Calculated properties

LDA gives Ti₂VB₂ (P4/mbm, no. 127) an atomic volume of 10.6 Å3/atom.

BEEF-vdW gives NiPd4Bi (C2/m) a density of electronic states g(E) within roughly 0.4 eV on either side of the Fermi level of 1.080 states/eV per atom.

LDA gives LuHBr2 (P63/mmc) a direction-averaged hole mass mh (harmonic mean) of 0.927 m_e.

EAM (force field) gives Mo₂W₇ (P3̄m1, no. 164) (remark: without LO-TO splitting) an ω_max(Γ) of 242 cm^-1.

PBEsol gives Ga₂AlAs₃ (P31m, no. 157) a direction-averaged hole mass mh (harmonic mean) of 0.141 m_e, a GH of 40.89 GPa, a VRH Young's modulus of 102.8 GPa, a C11 of 130.4 GPa and a C12 of 46.66 GPa.

PBEsol predicts that In₅As₄Sb (I4̄, no. 82) (remark: without LO-TO splitting) has an ω_max(Γ) of 218 cm^-1.

MACE-MPA-0 (machine-learned potential) gives SrGeAs2O8 (C2/m) an atomic volume of 13.9 Å3/atom.

LDA predicts that Mg₃ZnGe₂O₈ (Cm, no. 8) has an electron band mass of 0.30 m_e.